Simulation summary

We ran DD-PBE0 on HSE06 geometries on a N substitutional on O neighboring a N substitutional on O (NO–NO) in alpha-Al2O3 (R-3c) (charge +1, spin 1/2, about C1 symmetry, nucleus: Al with 5 O at 1.84 to 1.98 Å and 1 N at 2.00 Å, 2.83 Å from the atom with the most spin) (remark: the isotropic part lacks core polarization) and found that its isotropic ²⁷Al HFCC is 64.3 MHz and its b(²⁷Al) = (A_∥ − A_iso)/2 is 6.55 MHz.

When a vacancy of Al next to a vacancy of N in wurtzite AlN (P63mc) (charge +3, spin 3/2, about Cs symmetry, nucleus: Al with 4 N at 1.87 to 1.89 Å, 1.89 Å from the atom with the most spin, mean of 2 alike, the higher in isotropic coupling's size of 2 such) is calculated with HSE06 (remark: a state with opposed spins is lower; the ground state is unsure; the isotropic part lacks core polarization), the isotropic ²⁷Al HFCC is -9.66 MHz and the b(²⁷Al) = (A_∥ − A_iso)/2 is 0.30 MHz.